WC gives Hf2Co3Ni4 in C2/m (remark: doubtful: it includes the strain energy of another functional's geometry) a formation enthalpy of -0.41 eV/atom.